Simulation summary

1. addition reaction WOF₄ + SiH₂Cl₂ → W(SiH₂ClO)ClF₄ in the gas phase: CCSD(T)//ωB97X-D3(BJ) (remark: not checked against measurements) enthalpy of reaction at 298 K -14.9 kJ/mol
2. gas-phase protolysis Ni(CH2CHCH2)Cp + CH3OH → Ni(CH3O)Cp + CH3CHCH2: r²SCAN-D4//ωB97X-D3(BJ) (remark: the same calculation in ωB97M-V missed its lab check on transition metals' reaction enthalpies) enthalpy of reaction at 298 K 45.5 kJ/mol
3. the gas-phase insertion CuI + SiH2 → Cu(SiH2I): PBE0-D3(BJ)//ωB97X-D3(BJ) (remark: the same calculation in ωB97M-V missed its lab check on transition metals' reaction enthalpies) enthalpy of reaction at 298 K -227.4 kJ/mol
4. gas-phase reaction BH2N(CH3)2 → BN(CH3)2 + H2: RPBE//PBE0-D3(BJ) (remark: not checked against measurements) reaction enthalpy at 298 K 292.8 kJ/mol
5. gas-phase reaction RuF5 + H2 → RuHF4 + HF: r²SCAN-D4//PBE0-D3(BJ) (remark: not checked against measurements) reaction enthalpy at 298 K -58.2 kJ/mol
6. gas-phase reaction PH2(nPr) → PH3 + propene: ωB97M-V//PBE0-D3(BJ) (remark: not checked against measurements) reaction enthalpy at 298 K 89.7 kJ/mol, ΔG_rxn at 298 K and 1 bar 43 kJ/mol, ΔG_rxn at 500 K and 1 bar 12 kJ/mol, ΔG_rxn at 700 K and 1 bar -20 kJ/mol
7. gas-phase reaction WHBr5 → WBr4 + HBr: ωB97M(2)//PBE0-D3(BJ) (remark: not checked against measurements) reaction enthalpy at 298 K -6.8 kJ/mol
8. the gas-phase addition WO2Cl2 + N2H4 → WO(NH2NH)(OH)Cl2: PBE0-D3(BJ)//ωB97X-D3(BJ) (remark: not checked against measurements) enthalpy of reaction at 298 K -68.4 kJ/mol
9. gas-phase reaction CdEt2 → CdHEt + C2H4: ωB97M-V//PBE0-D3(BJ) (remark: not checked against measurements) reaction enthalpy at 298 K 86.7 kJ/mol, ΔG_rxn at 298 K and 1 bar 45 kJ/mol, ΔG_rxn at 500 K and 1 bar 15 kJ/mol, ΔG_rxn at 700 K and 1 bar -15 kJ/mol
10. the gas-phase reaction TaEtF4 → TaHF4 + C2H4: ωB97M-V//PBE0-D3(BJ) (remark: not checked against measurements) reaction enthalpy at 298 K 139.1 kJ/mol, ΔG_rxn at 298 K and 1 bar 96 kJ/mol, ΔG_rxn at 500 K and 1 bar 65 kJ/mol, ΔG_rxn at 700 K and 1 bar 35 kJ/mol
11. gas-phase reaction InH2(iBu) → InH3 + Me2C=CH2: CCSD(T)//PBE0-D3(BJ) (remark: not checked against measurements) reaction enthalpy at 298 K 86.5 kJ/mol
12. the gas-phase reaction CH3CHCHN(CH3)CH3 → HN(CH3)2 + CH3CCH: RPBE//PBE0-D3(BJ) (remark: not checked against measurements) reaction enthalpy at 298 K 121.7 kJ/mol
13. gas-phase reaction ZnH(hmds) → Zn + SiMe3(NHSiMe3), hmds: bis(trimethylsilyl)amido: ωB97M-V//PBE0-D3(BJ) (remark: not checked against measurements) reaction enthalpy at 298 K 28.1 kJ/mol, ΔG_rxn at 298 K and 1 bar -9 kJ/mol, ΔG_rxn at 500 K and 1 bar -35 kJ/mol, ΔG_rxn at 700 K and 1 bar -61 kJ/mol
14. gas-phase abstraction from WBr₅ by CH₃ to form WBr₄ and CH₃Br: PW6B95-D3(BJ)//ωB97X-D3(BJ) (remark: the same calculation in ωB97M-V missed its lab check on transition metals' reaction enthalpies; strong spin-orbit coupling is left out) enthalpy of reaction at 298 K -108.4 kJ/mol
15. gas-phase reaction Zr(vinyl)Cl3 → ZrHCl3 + C2H2: ωB97M(2)//PBE0-D3(BJ) (remark: not checked against measurements) reaction enthalpy at 298 K 195.0 kJ/mol
16. gas-phase abstraction Pt(CH3)2(cod) + CH3 → Pt(CH2)(CH3)(cod) + CH4, cod: 1,5-cyclooctadiene: r²SCAN-D4//ωB97X-D3(BJ) (remark: the same calculation in ωB97M-V missed its lab check on transition metals' reaction enthalpies) enthalpy of reaction at 298 K -36.2 kJ/mol
17. the gas-phase reaction Al(CH3CH(CH2)CH3)Br2 → Al(CH3CHCH2)Br2 + CH3: rev-vdW-DF2//PBE0-D3(BJ) (remark: not checked against measurements) reaction enthalpy at 298 K 312.7 kJ/mol
18. gas-phase reaction Ru(EtCp)(dmpd) + C6H5OH → Ru(OC6H5)(dmpd) + EtCpH, second reactant: a molecular model of a phenolic hydroxyl; surface modeled: an oxidised carbon mask, or a resist; EtCpH: 1-ethylcyclopentadiene, dmpd: 2,4-dimethylpentadienyl: PW6B95-D3(BJ)//ωB97X-D3(BJ) (remark: not checked against measurements) enthalpy of reaction at 298 K 198.6 kJ/mol
19. gas-phase reaction SiH2(CH3)2 → SiH2CH3 + CH3: ωB97M(2)//PBE0-D3(BJ) (remark: not checked against measurements) reaction enthalpy at 298 K 383.0 kJ/mol
20. gas-phase reaction Nb(OiPr)5 + H2O → Nb(OH)(OiPr)4 + iPrOH: PBE0-D3(BJ) (remark: not checked against measurements) reaction enthalpy at 298 K 9.5 kJ/mol, molar reaction entropy Δ_rS_m at 298 K and 1 bar 30 J/(mol K)
21. homogeneous gas reaction in which SiHCl₃ and AlH(CH₃)₂ swap ligands to yield SiH₂Cl₂ and Al(CH₃)₂Cl: r²SCAN-D4//ωB97X-D3(BJ) (remark: not checked against measurements) enthalpy of reaction at 298 K -79.9 kJ/mol
22. gas-phase reaction cyclo[C(CH(CH3)2)CH2CH2C(CH3)CHCH] → cyclo[C(C(CH2)(CH3))CH2CH2C(CH3)CHCH] + H2: r²SCAN-D4//PBE0-D3(BJ) (remark: not checked against measurements) reaction enthalpy at 298 K 101.3 kJ/mol
23. gas-phase reaction Ti(MeCp)Et3 → Ti(MeCp)HEt2 + C2H4: CCSD(T)//PBE0-D3(BJ) (remark: not checked against measurements) reaction enthalpy at 298 K 115.1 kJ/mol
24. gas-phase reaction TeHPh → Te + C6H6: ωB97M-V//PBE0-D3(BJ) (remark: not checked against measurements; spin-orbit coupling is treated only roughly) reaction enthalpy at 298 K 61.2 kJ/mol, ΔG_rxn at 298 K and 1 bar 33 kJ/mol, ΔG_rxn at 500 K and 1 bar 14 kJ/mol, ΔG_rxn at 700 K and 1 bar -5 kJ/mol